cesium zinc orthophosphate (Pnma) / DFT-HSE06 / computed minimum direct energy gap 5.98 eV / bandgap calculated with spin–orbit coupling (SOC) 5.98 eV
LaRhN (P42/mmc) / DFT-r2SCAN / unscreened Drude plasma energy 3.97 eV / unscreened plasma energy (minimum over polarisation directions) 0.63 eV / lowest-energy plasmon 12.55 eV / α_s (opaque sample) 47 % / daylight transmission at 10 nm thickness 32 % / spectral width of the hyperbolic regime 0.21 eV
cerium diphosphide (P21/c) / DFT-r2SCAN / Ce 5d partial density of states at the Fermi level per eV per Ce atom 0.088 / Ce 4f partial density of states at the Fermi level per eV per Ce atom 0.79 / P 3p partial density of states at the Fermi level per eV per P atom 0.030
SrPd3Ga5 (Cmcm) / DFT-r2SCAN / C_abs/V of a small sphere in water (400–700 nm) 22 μm²/μm³ / C_abs/V of a small sphere in water (700–1350 nm) 4.0 μm²/μm³
Ba3Ag2Ga4 (C2/m) / DFT-r2SCAN / average volume per atom 28.9 Å3/atom
Ba2InZrO6 (Fm-3m) / DFT-r2SCAN / magnetic polarization J 0.077 T / DOS spin polarization at E_F -99 %
YZr5O12 (P1) / DFT-HSE06 / computed minimum direct energy gap 2.25 eV
Zn2AuGaTe4 (I-42m) / r2SCAN+rVV10 / Au 5d PDOS per atom integrated over occupied states 9.8 / Au 5d-band center vs. VBM (occupied states) -3.66 eV / Zn 3d PDOS per atom integrated over occupied states 10 / Zn 3d-band center vs. VBM (occupied states) -7.31 eV / Ga 4s PDOS per atom integrated over occupied states 1.2 / Ga 4s-band center vs. VBM (occupied states) -7.50 eV